{"compound": "tetragonal GeTi₂(001) slab", "space_group": "I4/mmm, no. 139", "system": "7.1 Å thick layer", "method": "HSE06", "electron work function [eV]": 3.54}
{"compound": "triclinic Ge₉Sn₇", "space_group": "P1, no. 1", "system": "Ge_Sn[0] (site 4 of 7), 32-atom supercell, Sn-rich conditions", "method": "r²SCAN", "formation enthalpy [eV]": -0.18}
{"compound": "MgCdTa2Cu8", "space_group": "P-4m2", "method": "OFR2", "calculated band gap [eV]": 0.00}
{"compound": "MnFeGe", "space_group": "Pnma", "system": "(001) surface, 11.2 Å film", "method": "HISS", "calculated band gap [eV]": 0.00}
{"compound": "trigonal Al₈LaMg₃", "space_group": "P3, no. 143", "method": "WC", "electronic DOS in a window of about ±0.4 eV centered on the Fermi energy [states/eV per atom]": 0.424}
{"compound": "monoclinic Al₂Fe₈Si(100) slab", "space_group": "C2/m, no. 12", "system": "15.0 Å thick layer", "method": "HSE06", "remark": "doubtful: it includes the strain energy of another functional's geometry", "γ_surf [J m-2]": 1.42}
{"compound": "monoclinic Mo₃S₆Se₂V", "space_group": "Cm, no. 8", "system": "v_Mo[0] (next to 2 S and 4 Se), 24-atom supercell", "method": "PBEsol+DMFT", "long-time d-shell moment in the paramagnet (maximum over sites) [Bohr magnetons]": 0.235, "highest instantaneous on-site magnetic moment of the d electrons [Bohr magnetons]": 1.794}
{"compound": "hexagonal C₂GeHf₄S", "space_group": "P6̄m2, no. 187", "system": "Hfᵢ[0], 32-atom supercell", "method": "r2SCAN+D3(BJ)-ATM", "electronic DOS in a window of about ±0.4 eV centered on the Fermi energy [states/eV per atom]": 0.331}
{"compound": "tetragonal As₄PSn₅", "space_group": "I4/mmm, no. 139", "method": "r2SCAN+D3(BJ)", "remark": "doubtful", "electronic DOS in a window of about ±0.2 eV centered on the Fermi energy [states/eV per atom]": 0.393}
{"compound": "rhombohedral In₄Y₃", "space_group": "R3̄, no. 148", "system": "Cd_In (8-fold site), 1/16 substitution", "method": "mBEEF", "electronic DOS in a window of about ±0.4 eV centered on the Fermi energy [states/eV per atom]": 0.615}
{"compound": "orthorhombic O₄SnSr₂", "space_group": "Fddd, no. 70", "method": "r²SCAN", "crystal density [g/cm3]": 4.808, "⟨dNN⟩ [Å]": 2.113, "lattice constant a [Å]": 6.841, "lattice constant b [Å]": 11.02, "c-axis length [Å]": 13.12, "average distance d_avg from Sn to the 4 nearest atoms [Å]": 1.967}
{"compound": "rhombohedral CoCuS₂", "space_group": "R3̄m, no. 166", "method": "HISS", "remark": "doubtful", "conduction-band effective mass [m_e]": 0.51}